Calculated properties

compound & space group & experiment & theory & remark & result \\
\hline
Fe3VSe4 & P-43m & - & DFT-r2SCAN & doubtful & bulk modulus 33 GPa \\
monoclinic HfO2 & - & band gap 5.7 eV (monoclinic) & DFT-HSE06 & - & calculated band gap 5.70 eV \\